Simulation summary

* [OsO4(OH)]- in aqueous media, singlet, trigonal-bipyramidal structure: ωB97M-V/SMD//B3LYP-D4 with no outer waters min. Wiberg BO for Os–O(oxo) 1.32, highest Os–oxo Wiberg bond order 1.33, WBI(Os–OH) 0.35
* Si(100)-(2×1), with one Cl on each dimer atom, surface Si atom (bonded to Cl and 2 Si, and to N of the adsorbate; 1.5 Å below the adsorbate-free surface's top heavy atom) beside reacted NF3 (split into N (on Si) and 3 × F (on Si)), coverage 0.85 per nm²: r²SCAN on r²SCAN+rVV10 geometries (remark: other products may be lower) atoms-in-molecules (AIM) charge on Si in the ground state 1.84 e, Bader atomic charge q(Si) in the core-hole final state, hole charge counted 0.81 e